Computed values

[PBEsol on HSE06 geometries] monoclinic HfO2 (P21/c), La on Hf's site next to W on Hf's site, charge 0, spin 1/2, about C1 symmetry: total net spin on hafnium atoms = 0.06 electrons, total net spin on lanthanum atoms = 0.00 electrons, total net spin on oxygen atoms = 0.27 electrons, total net spin on tungsten atoms = 0.66 electrons